[PBEsol] YFeB (P4/nmm), at 8 GPa (remark: doubtful): minimum first-shell coordination distance d_min of B = 2.025 Å, longest B–X distance (X = first-shell neighbor) = 2.025 Å
[r2SCAN+rVV10] Ge2H12B2N2 (P21/c): minimum first-shell coordination distance d_min of B = 1.217 Å, longest B–X distance (X = first-shell neighbor) = 1.219 Å